DFT results

Ir$_3$Mn$_3$La$_2$Ge$_4$ (P2/m) / DFT (PBEsol) / mean atomic volume 16.8 Å3/atom
CuCo$_5$ (P$\bar{6}$2m) / WC / D(E) averaged from about 0.2 eV below to about 0.2 eV above E$_F$ 0.732 states/eV per atom / spin polarization P close to the Fermi level -57.75 % / largest atomic spin magnetic moment 1.641 μ_B
NbTaLi$_2$O$_6$ (R3) / DFT (PBEsol) (remark: doubtful: the result may have an error that comes from the set-up or the analysis) / electron band mass 1.56 mₑ
Pt4GeSi3 (Pm) / DFT (PBEsol) / d$_{min}$(Ge–first shell) 2.504 angstrom / distance from Ge to its farthest first-shell neighbor 2.908 angstrom
Zr2N2S (Immm) / HSE06@PBE / calculated minimum direct band gap 2.992 eV
HfZrBa$_2$O$_6$ (P4/mmm) / DFT (PBE) / calculated bandgap energy 3.29 eV
GeSi$_2$O$_6$ (C2) / HSE06@PBE / calculated minimum direct band gap 6.852 eV
Cd$_2$STe (P3m1), ε$_{biax}$ = +0.75% in the (0001) plane / DFT (PBEsol) / mean atomic volume 29.3 Å3/atom